compound  symmetry  case  functional  result
GeN  C2/m, no. 12  -  DFT (r2SCAN)  calculated band gap E_g 1.61 eV
MgFe3O4 (magnesium iron oxide)  Pmn2_1, no. 31  double counting: following, bands: pbesol, kelvin: 600  PBEsol+DMFT at 600 K, paramagnetic  paramagnetic bandgap E_g calculated with DMFT 1.9 eV; largest long-lived local moment along one axis in paramagnetic DMFT 3.84 μ_B; largest single-axis instantaneous local moment from dynamical mean-field theory 3.86 μ_B